compound; system; method; remark; F 1s BE shift, initial-state part (reference: F bonded to W in gas-phase WF6) [eV]
β-Si3N4(10-10) surface with 4.5 NH2 and 4.5 NH groups per nm²; "F atom (bonded to W; one of 6 alike) of intact adsorbed WF6, coverage 0.76 × 10¹⁴ cm⁻²"; r2SCAN ΔSCF on r2SCAN+rVV10 geometries; "not checked against measurements; a bond of the surface opens"; -3.33
bare GaN(10-10); "F atom (in F5W; bonded to W; F-W 1.88 Å) of the adsorbed product of the step WF6 → WF5* + F*, coverage 1.01 per nm²"; r2SCAN ΔSCF on r2SCAN+rVV10 geometries; "not checked against measurements; the product may have lower forms"; -1.97